Computed values

According to r2SCAN, migration of the Al vacancy in NbAl₃ (I4/mmm) (host-atom diffusion) has a defect relaxation volume in the ground state of -2.3 Å3 and a relaxation volume at the saddle point of -0.8 Å3.
At the LAK on r²SCAN geometries level, an O atom (of a hydroxyl; neighbours Zn at 2.03 Å (which has 5 O), Zn at 2.19 Å (3 O), Zn at 2.19 Å (5 O); H at 0.977 Å; 0.98 Å from the defect) at interstitial H (charge -1; as a hydroxyl; nearest metals Zn at 2.5 Å, Zn at 2.6 Å, Zn at 2.7 Å, Zn at 2.7 Å and Zn at 2.8 Å) in amorphous oxide of In and Zn in the atomic ratio 1:3 (remark: such values missed their lab check; a learned potential made the glass; it may ionize in a larger cell; metals trap two of the electrons, and in HSE06 such forms are almost never as stable as charge +1; includes a lasting rearrangement of the glass) shows a C_Q (e²qQ/h) of ¹⁷O of -5.79 MHz and an electric-field-gradient (EFG) asymmetry η of 0.56.
According to PBEsol, Hf-substituted perovskite SrZrO₃ (4 Hf on Zr sites per 8 formula units) (unstressed P-1 structure, one quasi-random configuration, a ≤ b ≤ c in pseudocubic notation) (remark: not checked against measurements) has a length of lattice vector a of 4.074 Å, a b-axis length of 4.084 Å, a c-axis lattice constant of 4.084 Å, a V per formula unit of 67.93 Å3, an average M–X–M angle between connected octahedra of 155.7 ° and a largest deviation of α, β or γ from 90° of 0.5 °.
According to r2SCAN, Ga_Si-Mg_Si in 4H-SiC (4H, q = 0, Cs symmetry) has a mean Mg–C distance (defect Mg to 4 C neighbours) of 2.111 Å and a total spin magnetic moment of 3 μ_B.